Simulation summary

crystal & symmetry & functional & density [g/cm³] \\
\hline
orthorhombic PdMg2Sc3 & Cmmm & r²SCAN & 3.75 \\
tetragonal PtRh3La2As4 & P-4m2 & r²SCAN & 9.52 \\
MgSn2 & I41/amd & r²SCAN & 5.72 \\
tetragonal ZrAg2F6 & P42/mnm & r²SCAN & 4.64 \\